r2SCAN run on Cu at the Rh/β-Si₃N₄ coincidence phase boundary, (111) plane of Rh against (0001) plane of β-Si₃N₄, most stable site, one solute atom per 1.56 nm², matched at 25:3 surface cells, rotated by 30°, Si3N4 strained by 2% and 2% (remark: an idealized interface, with no sites tried inside the Si3N4) finished: shortest Cu-Rh distance from the solute = 2.58 Å, shortest Cu-Si distance from the solute = 2.99 Å, shortest Cu-N distance from the solute = 3.03 Å, Bader charge of the Cu solute = 0.26 e, Hirshfeld magnetic moment of the Cu solute = 0.00 μB, Voronoi volume of the Cu solute = 15.2 Å³